DFT results

## monoclinic In<sub>2</sub>Ga<sub>2</sub>SbAs<sub>3</sub> (space group C2)
PBE0 results
remark: doubtful: it includes the strain energy of another functional's geometry
mixing energy relative to InGaAs<sub>2</sub> and InGaSb<sub>2</sub> in the I-42d structure: 16.62 meV/atom